## beta-Si3N4 (space group P6_3/m, hexagonal), (O(N)–C(Si)) defect complex, charge 0, spin 1/2, on the N site with 3 Si at a mean 1.73 Å, about Cs symmetry, nucleus: Si with 4 N at 1.73 to 1.74 Å, 4.68 Å from the atom with the most spin, mean of 2 alike
DD-PBE0 on HSE06 geometries results
net spin on the atom (in its Voronoi cell): 0.002 electrons

## amorphous SiO2 surface bearing 4.1 OH groups per nm², reaction O-H* + AlMe3 → O-AlMe2* + CH4 (AlMe3 = trimethylaluminium), 1.45 nm² surface unit cell
rev-vdW-DF2//r2SCAN+rVV10 results
remark: r2SCAN+rVV10 missed its lab check on barriers; one patch of a glass that a learned potential made; the slab has a lower form
activation barrier (from the adsorbed state): 0.16 eV
transition-state energy (relative to the separated reactants): -0.79 eV